DFT results

DFT-r2SCAN gives HfZrCo₂Sb₂(210) surface in P4̄m2 (treated as non-magnetic) (remark: may be polar) a surface energy of 2.1 J/m^2.

r²SCAN+rVV10 predicts that Tl₂Sn₂S₃(110) surface in C2/c has a surface energy of 0.3 J/m^2.

r²SCAN+rVV10 predicts that Y₂RhIrTe₂(110) surface in I4̄2d has a surface energy of 1.2 J/m^2.

DFT-r2SCAN predicts that KNa₁₁Al₄F₂₄(0001) surface in R3 (remark: may be polar) has a surface energy of 0.9 J/m^2.

DFT-r2SCAN predicts that the (001) surface of ZrTi3N3 in Cm has a surface energy of 2.2 J/m^2.

r²SCAN+rVV10 predicts that the (11-20) surface of TlNbI3Br3 in R3 has a surface energy of 0.2 J/m^2.

DFT-r2SCAN predicts that lanthanum titanium oxynitride(103) surface in Ima2 has a surface energy of 1.4 J/m^2.

DFT-r2SCAN predicts that the (02-21) surface of Pb4Zr3TiO12 in R3m (remark: perhaps lowered by a distortion) has a surface energy of 0.9 J/m^2.

DFT-r2SCAN gives the (110) surface of BaYAlTiO6 in Cm a surface energy of 1.3 J/m^2.

r²SCAN+rVV10 predicts that β-selenium dioxide(210) surface (remark: perhaps lowered by a distortion) has a surface energy of 0.4 J/m^2.

DFT-r2SCAN gives TaMo₄N₃(101̄3) surface in P6̄m2 a surface energy of 2.9 J/m^2.

DFT-r2SCAN predicts that Sc₃Os₃Ge₂B(213̄1) surface in P6̄ has a surface energy of 2.0 J/m^2.